First-principles data

Calculations on solid Sc(hfac)3 (hypothetical P-3 molecular crystal with 6 formula units in the primitive cell, packing taken from the Mo analog) with PBE0-D4//rev-vdW-DF2 (remark: the same calculation in rev-vdW-DF2 missed its lab check on differences between like compounds; melting and decomposition are ignored; this method overstates metal-organics' vapor pressures, on average over tenfold; a very soft mode may overstate the entropy and pressure) yield a vapour pressure at 0 °C expressed as log₁₀(p/Pa) of 2.2, a vapour pressure at 25 °C expressed as log₁₀(p/Pa) of 4.0, a vapour pressure at 50 °C expressed as log₁₀(p/Pa) of 5.4, a vapour pressure at 100 °C expressed as log₁₀(p/Pa) of 7.7 and a subl. temp. (VP = 1 mmHg) of 272 K.
With rev-vdW-DF2, we obtain for solid Al2(C12H18N2O2)(Me)4 (C12H18N2O2 has SMILES CC([O-])=CC(C)=NCCN=C(C)C=C(C)[O-]) (molecular solid, space group: P-1, formula units per primitive cell: 1) (remark: this method missed its lab check on differences between like compounds; melting and decomposition are ignored; this method overstates metal-organics' vapor pressures, on average over tenfold; a very soft mode may overstate the entropy and pressure; this functional's sublimation energies depend on the pseudopotentials) a vapour pressure at 25 °C expressed as log₁₀(p/Pa) of -7.4, a vapour pressure at 125 °C expressed as log₁₀(p/Pa) of -0.5, a vapour pressure at 175 °C expressed as log₁₀(p/Pa) of 1.8, a vapour pressure at 225 °C expressed as log₁₀(p/Pa) of 3.6 and a subl. temp. (VP = 1 mmHg) of 456 K.
Calculations on solid Al(iPr-amd)3 (molecular crystal, space group R3, 1 formula unit per primitive cell, hypothetical packing copied from the In analogue, an ordered model of a disordered crystal) with PBE0-D4//rev-vdW-DF2 (remark: the same calculation in rev-vdW-DF2 missed its lab check on differences between like compounds; melting and decomposition are ignored; this method overstates metal-organics' vapor pressures, on average over tenfold) yield a vapour pressure at 25 °C expressed as log₁₀(p/Pa) of -0.6, a vapour pressure at 125 °C expressed as log₁₀(p/Pa) of 4.2, a vapour pressure at 175 °C expressed as log₁₀(p/Pa) of 5.8, a vapour pressure at 225 °C expressed as log₁₀(p/Pa) of 7.0 and a subl. temp. (VP = 1 mmHg) of 348 K.
Calculations on solid Al(C9H11F6N2O)(Me)2 (C9H11F6N2O has SMILES CN(C)CCN=C(C=C([O-])C(F)(F)F)C(F)(F)F) (hypothetical molecular crystal built by substitution in the In analogue's structure, P21/c, 4 f.u. in the primitive cell, crystallographic disorder replaced by an ordered arrangement) with r2SCAN-D4//rev-vdW-DF2 (remark: the same calculation in rev-vdW-DF2 missed its lab check on differences between like compounds; melting and decomposition are ignored; this method overstates metal-organics' vapor pressures, on average over tenfold) yield a vapour pressure at 25 °C expressed as log₁₀(p/Pa) of 0.3, a vapour pressure at 75 °C expressed as log₁₀(p/Pa) of 2.7, a vapour pressure at 125 °C expressed as log₁₀(p/Pa) of 4.5 and a subl. temp. (VP = 1 mmHg) of 334 K.